Simulation summary

YRhH3 [Pm-3m]
functional: a learned potential, on a structure that the potential relaxed and DFT didn't
MLIP-relaxed volume (no DFT relaxation): 9.53 Å³/atom
MLIP formation energy (MLIP-relaxed structure, no DFT relaxation): -0.571 eV per atom
MLP-predicted formation energy with respect to competing phases for a structure relaxed by the MLP only, without DFT: 88 meV/atom

Cu2PdGe [Pbam]
functional: a learned potential, on a structure that the potential relaxed and DFT didn't
MLIP-relaxed volume (no DFT relaxation): 13.90 Å³/atom
MLIP formation energy (MLIP-relaxed structure, no DFT relaxation): -0.081 eV per atom
MLP-predicted formation energy with respect to competing phases for a structure relaxed by the MLP only, without DFT: 171 meV/atom